B2 ScCu (#221) by PBEsol => electronic DOS in a window of about ±0.4 eV centered on the Fermi energy 0.799 states/eV per atom, G_Hill 42.96 GPa, Young's modulus (Voigt–Reuss–Hill average) 112.5 GPa, C11 141.0 GPa, C12 77.27 GPa, C44 52.46 GPa
cubic Fe3Cu (#221) by PBEsol => electronic DOS in a window of about ±0.4 eV centered on the Fermi energy 1.008 states/eV per atom, DOS spin polarization near E_F 5.05 %, G_Hill 84.01 GPa, Young's modulus (Voigt–Reuss–Hill average) 216.9 GPa, largest normal-mode wavenumber at the simulation cell's Brillouin-zone center 314.8 cm^-1, maximum atom-resolved spin moment 1.982 μ_B
Ti (Fm-3m), neutral Ti vacancy, 36-atom cell by PBEsol => electronic DOS in a window of about ±0.4 eV centered on the Fermi energy 1.622 states/eV per atom
ZrOsP (P31m), Se substituting for P (next to 6 Os and 3 Zr), 1 in 9 by LDA (remark: doubtful: the average over energy may be far from the value at the Fermi level itself, and can even change the other way) => electronic DOS in a window of about ±0.4 eV centered on the Fermi energy 0.460 states/eV per atom
rock-salt TiC (Fm-3m), Hf substituting for Ti, 1 in 16 by RPBE => electronic DOS in a window of about ±0.4 eV centered on the Fermi energy 0.156 states/eV per atom
hexagonal TiMoTe4 (#187), antimony at the molybdenum position, 1 in 4 by TPSS => electronic DOS in a window of about ±0.4 eV centered on the Fermi energy 0.656 states/eV per atom
trigonal Hg2Ga2Se3Te (#156), cadmium at the mercury position (1-fold site), 25% Cd by PBE+D3(BJ) => electronic DOS in a window of about ±0.4 eV centered on the Fermi energy 0.436 states/eV per atom
bct Sn (#139), neutral single vacancy, 32-atom cell by r2SCAN (remark: doubtful: the k-mesh, or the interpolation on it, may be too coarse) => electronic DOS in a window of about ±0.4 eV centered on the Fermi energy 0.583 states/eV per atom
cubic NaMg4Sc (#216) by PBEsol => electronic DOS in a window of about ±0.4 eV centered on the Fermi energy 0.804 states/eV per atom
orthorhombic W2MoSi6 (#69) by PBEsol => electronic DOS in a window of about ±0.4 eV centered on the Fermi energy 0.125 states/eV per atom
hexagonal ScCo3B2 (#191), carbon at the boron position, 8.33% C by PBEsol => electronic DOS in a window of about ±0.4 eV centered on the Fermi energy 0.552 states/eV per atom
orthorhombic PtPdSi2 (#31), zinc at the platinum position, 25% Zn by PBE => electronic DOS in a window of about ±0.4 eV centered on the Fermi energy 0.287 states/eV per atom
hexagonal MoVS4 (#187), scandium at the vanadium position, 1 in 4 by PBE+D3(BJ) => electronic DOS in a window of about ±0.4 eV centered on the Fermi energy 0.359 states/eV per atom, M_tot per cell 0.001 μ_B, maximum atom-resolved spin moment 0.000 μ_B
rhombohedral Zr6C2PN (#146) by PBE => electronic DOS in a window of about ±0.4 eV centered on the Fermi energy 0.622 states/eV per atom, excess enthalpy over a mechanical mixture of R3c Zr3CN and R3c Zr3CP 14.36 meV per atom
trigonal GaAlNAs (#156), neutral gallium vacancy, 36-atom cell by PBEsol => electronic DOS in a window of about ±0.4 eV centered on the Fermi energy 0.122 states/eV per atom
rhombohedral Ge7Si (#146) by SCAN (remark: doubtful) => electronic DOS in a window of about ±0.4 eV centered on the Fermi energy 0.157 states/eV per atom
orthorhombic W2CuAl5 (#65), chromium at the tungsten position (next to 12 Al), under +1.6% of biaxial strain in the (110) plane, 25% Cr by LDA => electronic DOS in a window of about ±0.4 eV centered on the Fermi energy 0.306 states/eV per atom, DOS spin polarization near E_F 6.42 %, M_tot per cell 0.145 μ_B, maximum atom-resolved spin moment 0.200 μ_B
Y2C2IBr, neutral bromine antisite on the iodine site in a sheet, 24-atom cell by PBEsol => electronic DOS in a window of about ±0.4 eV centered on the Fermi energy 0.270 states/eV per atom
orthorhombic HfZr3Si8 (#21), tungsten at the zirconium position (next to 10 Si and 4 Zr), 16.7% W by SCAN => electronic DOS in a window of about ±0.4 eV centered on the Fermi energy 0.274 states/eV per atom
Ga6N5P (P3m1), O substituting for N (site 3 of 5), 20% O by LAK => electronic DOS in a window of about ±0.4 eV centered on the Fermi energy 0.108 states/eV per atom
PtCuAl4 (I422), Ag substituting for Pt, 1 in 4 by RPBE => electronic DOS in a window of about ±0.4 eV centered on the Fermi energy 0.359 states/eV per atom
trigonal Ge2PbC3 (#156), neutral lead antisite on the germanium site (site 2 of 2), 24-atom cell by PBEsol => electronic DOS in a window of about ±0.4 eV centered on the Fermi energy 0.155 states/eV per atom
hexagonal MgSnN2 (#187), carbon at the nitrogen position (next to 3 Mg and 2 Sn), 1 in 16 by PBE (remark: doubtful) => electronic DOS in a window of about ±0.4 eV centered on the Fermi energy 0.181 states/eV per atom
triclinic Ti2NbN3 (#2) by LDA => electronic DOS in a window of about ±0.4 eV centered on the Fermi energy 0.418 states/eV per atom